Calculated properties

Compound & Space group & System & Functional & Remark & Result \\
\hline
UV2O6 & P-31m & iron dopant on a vanadium site, 1 out of 6 & r2SCAN meta-GGA & doubtful & density of states within about 0.4 eV of the Fermi level 0.376 states/eV per atom; spin polarisation near the Fermi level 91.67 % \\
Ti3VC2N2 & Cm & neutral nitrogen vacancy (next to 5 Ti and 1 V), 32-site supercell & HISS & - & density of states within about 0.4 eV of the Fermi level 0.275 states/eV per atom \\
HfZr3SeTe7 & Pm & neutral tellurium vacancy (site 5 of 7), 24-site supercell & r2SCAN+SOC & - & density of states within about 0.4 eV of the Fermi level 0.409 states/eV per atom \\
Rh5Co8Ni3 & P3m1 & platinum dopant on a cobalt site (site 1 of 8), doped with 4.17% platinum & r2SCAN meta-GGA & - & density of states within about 0.4 eV of the Fermi level 0.935 states/eV per atom; spin polarisation near the Fermi level -43.18 %; net spin moment of the cell 56.23 μB; largest spin moment on one atom 2.024 μB \\